Simulation summary

Substitutional scandium on the indium site in ordered In0.25Al0.75As (P-43m) (an ordered alloy, with the pure elements as reservoirs) was studied in r2SCAN with HSE06 band edges (remark: not checked against measurements), where its formation energy ΔE_f with the Fermi level at the center of the bandgap equals -0.99 eV and its preferred defect charge q with the electron chemical potential at mid-gap equals 0.00 e.

Substitutional niobium on the zirconium site next to substitutional lanthanum on the zirconium site in monoclinic zirconium dioxide (charge +1, spin 1/2, about C1 symmetry, nucleus: Zr with 7 O at 2.03 to 2.32 Å, 2.23 Å from the atom with the most spin) was studied in DD-PBE0 on HSE06 geometries (remark: a lower, rearranged state exists; the isotropic part lacks core polarization), where its axial hyperfine parameter b of ⁹¹Zr (defined by A∥ = a + 2b) equals -3.36 MHz.

[V(H2PO4)(H2O)5]²⁺(aq) (octahedral, triplet, ligand bound by 1 phosphoryl O, protonated at phosphoryl O ×2; ligand, in any protonation state: phosphate) was studied in ωB97M-V/SMD//B3LYP-D4 with no outer waters, where its intrinsic atomic orbital partial charge on vanadium equals 1.55 e, its total IAO charge on coordinated H2PO4 equals -0.53 e, its average H2O ligand charge (IAO) equals 0.20 e, its IAO partial charge of the most positively charged hydrogen atom equals 0.454 e and its atomic spin population of vanadium equals 1.97.

Within LAK on r2SCAN geometries, a Ga atom (bonded to 4 O; 3.40 Å from the defect) at an O vacancy with one H 2.6 Å away (charge -1; as H on metal; the missing O was bonded to 1 In and 2 Ga; the metals nearest to the vacant site are Ga at 1.4 Å, In at 1.9 Å, Ga at 2.1 Å, Zn at 3.1 Å and Ga at 3.4 Å) in amorphous indium gallium zinc oxide with an atomic ratio of In:Ga:Zn = 1:4:1 (remark: such values missed their lab check; a learned potential made the glass; metals trap two of the electrons, and in HSE06 such forms are almost never as stable as charge +1) is found to have a ⁷¹Ga NMR quadrupolar coupling parameter C_Q of 22.8 MHz.

Within HSE06 + one-dimensional multiphonon theory, Au on Si's site next to Sn on Si's site in diamond cubic Si (Fd-3m) (net spin 1 μB at charge 0 and 0 μB at charge -1) (remark: such values missed their lab check badly, and real capture can be far faster) is found to have a direct MPE electron capture cross section at 300 K (initial charge 0) of 3.4e-17 cm², a direct MPE electron capture cross section at 150 K (initial charge 0) of 2.5e-18 cm², a direct MPE electron capture cross section at 450 K (initial charge 0) of 1.1e-16 cm², a C_n (300 K, direct multiphonon capture, defect charge q = 0 before capture) of 7.1e-10 cm³/s and an E_σ for electron capture near 300 K, initial charge state q = 0 of 0.09 eV.

Within vdW-DF2, SiH3(NiPr2)(ads) on clean Cu(100) (coverage 0.99 per nm², intact) (remark: at best metastable, as a reacted form is lower in r2SCAN+rVV10) is found to have a minimum H-Cu distance between adsorbate H and surface Cu of 1.87 Å.

An O atom (in ClMoO2; bonded to Mo, and to Ni of the surface; one of 2 alike) of the adsorbed product of the step MoO2Cl2 → MoO2Cl* + Cl* on bare (111)-oriented nickel surface (coverage 1.20 per nm²) was studied in RPBE ΔSCF on r2SCAN+rVV10 geometries (remark: not checked against measurements; the product may have lower forms), where its O 1s binding energy shift relative to O bonded to Mo in gas-phase MoO2Cl2 (work function of the adsorbate-free surface added) equals -3.29 eV.

Within PBEsol ΔSCF on r2SCAN+rVV10 geometries, a surface Hf atom (bonded to 7 O, and to Si of the adsorbate; 3.3 Å below the adsorbate-free surface's top heavy atom) beside intact adsorbed SiH2 on amorphous HfO2 with a surface OH density of 6.7 nm⁻² (coverage 0.84 per nm²) (remark: its lab check passed, but had no case like this; one small patch, and a learned potential made the glass; its calibration, in a metal, may not carry over; at best metastable, as a reacted form is lower; a bond of the surface opens; less sure for a transition metal in a compound) is found to have a Hf 4f7/2 binding energy (referenced to the vacuum level of the adsorbate-free surface, calibrated to one measured line) of 19.68 eV.